Calculated properties

LDA predicts that TiMoTe₄ (P6̄m2, no. 187) (+2.4% biaxial strain parallel to (0001)) has a calculated band gap of 0.00 eV. MACE-MPA-0+D3(BJ) (machine-learned potential) predicts that Ga₂SeS (P3̄m1, no. 164) has a volume of 23.5 Å³/atom. PBE predicts that Al4As3Sb (Pmm2) (-2.4% biaxial strain in the (100) plane, other dimensions held) (remark: doubtful) has a static dielectric constant of 11.9. PBE gives DyTaO₄ (P2/c, no. 13) a net magnetic moment of 0.83 μB/atom.